Formula & System & Theory & Remark & Result \\
\hline
amorphous In-Ga-Zn oxide (In:Ga:Zn = 2:1:2) & O atom (bonded to 2 In and 1 Zn; 2.99 Å from the defect) at an O vacancy holding two H (charge 0; as two H on metals; the missing O was bonded to 1 In, 1 Ga and 1 Zn; nearest metals Ga at 1.7 Å, Zn at 2.1 Å, In at 2.2 Å, Zn at 3.4 Å and Ga at 3.5 Å) & r2SCAN & not checked against measurements; a learned potential made the glass; with the core hole its sign may differ & O 1s BE shift (initial state only) vs. mean O BE of the defect-free film -0.20 eV; ΔE$_{B}$(O 1s, initial state) with respect to the same site in the defect-free cell -0.01 eV \\
amorphous InGaZnO_x (In/Ga/Zn molar ratio 5/1/6) & O atom (bonded to 2 In and 1 Zn; to 3 In and 1 Zn without the defect; 3.02 Å from the defect) at interstitial H (charge +1; as a hydroxyl; nearest metals Zn at 2.2 Å, In at 2.5 Å, Zn at 2.5 Å, In at 2.5 Å and In at 2.6 Å) & r2SCAN & not checked against measurements; a learned potential made the glass; without the cell's charged background, about 0.2 eV higher per unit of positive charge; with the core hole its sign may differ & O 1s BE shift (initial state only) vs. mean O BE of the defect-free film 0.04 eV; ΔE$_{B}$(O 1s, initial state) with respect to the same site in the defect-free cell -0.21 eV \\
a-InZnO (In:Zn = 1:2) & O atom (bonded to 3 In and 1 Zn; 3.78 Å from the defect) at an O vacancy (charge +2; the missing O was bonded to 2 In and 2 Zn; nearest metals Zn at 2.2 Å, In at 2.5 Å, In at 2.6 Å, Zn at 2.7 Å and Zn at 3.1 Å) & r2SCAN & not checked against measurements; a learned potential made the glass; without the cell's charged background, about 0.2 eV higher per unit of positive charge; with the core hole its sign may differ & O 1s BE shift (initial state only) vs. mean O BE of the defect-free film 0.43 eV; ΔE$_{B}$(O 1s, initial state) with respect to the same site in the defect-free cell 0.19 eV \\
a-GaZnO (Ga:Zn = 1:5) & O atom (bonded to 1 Ga and 3 Zn; 3.78 Å from the defect) at an O vacancy holding one H (charge -1; as H on metal; the missing O was bonded to 1 Ga and 3 Zn; nearest metals Zn at 1.6 Å, Zn at 2.2 Å, Zn at 2.2 Å, Ga at 2.3 Å and Zn at 3.3 Å) & r2SCAN & not checked against measurements; a learned potential made the glass; it may ionize in a larger cell; metals trap two of the electrons, and in HSE06 such forms are almost never as stable as charge +1; without the cell's charged background, about 0.2 eV higher per unit of positive charge; with the core hole its sign may differ & O 1s BE shift (initial state only) vs. mean O BE of the defect-free film -0.06 eV; ΔE$_{B}$(O 1s, initial state) with respect to the same site in the defect-free cell 0.02 eV \\
amorphous InGaZnO_x (In/Ga/Zn molar ratio 3/2/1) & O atom (bonded to 2 In and 1 Ga; 3.71 Å from the defect) at an O vacancy holding one H (charge +1; as H on metal; the missing O was bonded to 2 In, 1 Ga and 1 Zn; nearest metals Ga at 1.8 Å, Zn at 2.1 Å, In at 2.2 Å, In at 2.5 Å and In at 3.4 Å) & r2SCAN & not checked against measurements; a learned potential made the glass; without the cell's charged background, about 0.2 eV higher per unit of positive charge; with the core hole its sign may differ & O 1s BE shift (initial state only) vs. mean O BE of the defect-free film -0.03 eV; ΔE$_{B}$(O 1s, initial state) with respect to the same site in the defect-free cell 0.00 eV \\
amorphous InGaZnO_x (In/Ga/Zn molar ratio 1/4/1) & O atom (bonded to 3 Ga; 3.07 Å from the defect) at an O vacancy (charge +2; the missing O was bonded to 1 In and 2 Ga; nearest metals Ga at 2.1 Å, In at 2.1 Å, Ga at 2.6 Å, Ga at 3.0 Å and In at 3.5 Å) & r2SCAN & not checked against measurements; a learned potential made the glass; without the cell's charged background, about 0.2 eV higher per unit of positive charge; with the core hole its sign may differ & O 1s BE shift (initial state only) vs. mean O BE of the defect-free film 0.80 eV; ΔE$_{B}$(O 1s, initial state) with respect to the same site in the defect-free cell 0.40 eV \\
a-GaZnO (Ga:Zn = 1:1) & O atom (neighbours Ga at 1.85 Å (which has 4 O), Ga at 1.85 Å (4 O), Zn at 2.21 Å (4 O), Zn at 2.36 Å (5 O)), defect-free, quenched sample 4 & r2SCAN & not checked against measurements; a learned potential made the glass & O 1s BE shift (initial state only) vs. mean O BE of the defect-free film 0.10 eV \\
amorphous InGaZnO_x (In/Ga/Zn molar ratio 1/1/2) & O atom (bonded to 3 In and 1 Zn; 3.77 Å from the defect) at interstitial H (charge -1; as a hydroxyl; nearest metals Zn at 2.5 Å, Zn at 2.6 Å, Zn at 2.6 Å, Zn at 2.6 Å and In at 2.7 Å) & r2SCAN & not checked against measurements; a learned potential made the glass; it may ionize in a larger cell; metals trap two of the electrons, and in HSE06 such forms are almost never as stable as charge +1; includes a lasting rearrangement of the glass; without the cell's charged background, about 0.2 eV higher per unit of positive charge; with the core hole its sign may differ & O 1s BE shift (initial state only) vs. mean O BE of the defect-free film -0.34 eV; ΔE$_{B}$(O 1s, initial state) with respect to the same site in the defect-free cell -0.22 eV \\
a-InZnO (In:Zn = 1:1) & O atom (bonded to 2 In and 2 Zn; 3.14 Å from the defect) at an O vacancy holding two H (charge 0; as two H on metals; the missing O was bonded to 3 In; nearest metals In at 1.9 Å, In at 2.3 Å, In at 2.4 Å, Zn at 3.2 Å and Zn at 3.3 Å) & r2SCAN & not checked against measurements; a learned potential made the glass; includes a lasting rearrangement of the glass; with the core hole its sign may differ & O 1s BE shift (initial state only) vs. mean O BE of the defect-free film 0.24 eV; ΔE$_{B}$(O 1s, initial state) with respect to the same site in the defect-free cell -0.20 eV \\
amorphous InGaZnO_x (In/Ga/Zn molar ratio 3/1/1) & O atom (bonded to 1 In and 2 Ga; 3.04 Å from the defect) at an O vacancy holding two H (charge 0; as two H on metals; the missing O was bonded to 1 In and 2 Ga; nearest metals Ga at 2.0 Å, Ga at 2.2 Å, In at 2.7 Å, In at 3.4 Å and In at 3.6 Å) & r2SCAN & not checked against measurements; a learned potential made the glass; with the core hole its sign may differ & O 1s BE shift (initial state only) vs. mean O BE of the defect-free film 0.52 eV; ΔE$_{B}$(O 1s, initial state) with respect to the same site in the defect-free cell 0.27 eV \\
a-InZnO (In:Zn = 5:1) & O atom (bonded to 4 In; 3.75 Å from the defect) at an O vacancy holding two H (charge 0; as two H on metals; the missing O was bonded to 2 In and 1 Zn; nearest metals Zn at 2.0 Å, In at 2.2 Å, In at 2.5 Å, Zn at 2.7 Å and In at 3.5 Å) & r2SCAN & not checked against measurements; a learned potential made the glass; includes a lasting rearrangement of the glass; with the core hole its sign may differ & O 1s BE shift (initial state only) vs. mean O BE of the defect-free film 0.14 eV; ΔE$_{B}$(O 1s, initial state) with respect to the same site in the defect-free cell 0.19 eV \\
amorphous InGaZnO_x (In/Ga/Zn molar ratio 2/3/1) & O atom (bonded to 2 In and 2 Zn; 3.31 Å from the defect) at an O vacancy holding one H (charge -1; as H on metal; the missing O was bonded to 1 In, 1 Ga and 2 Zn; nearest metals Zn at 1.8 Å, Zn at 1.9 Å, Ga at 2.1 Å, In at 2.4 Å and In at 3.4 Å) & r2SCAN & not checked against measurements; a learned potential made the glass; metals trap two of the electrons, and in HSE06 such forms are almost never as stable as charge +1; without the cell's charged background, about 0.2 eV higher per unit of positive charge; with the core hole its sign may differ & O 1s BE shift (initial state only) vs. mean O BE of the defect-free film -0.33 eV; ΔE$_{B}$(O 1s, initial state) with respect to the same site in the defect-free cell 0.02 eV \\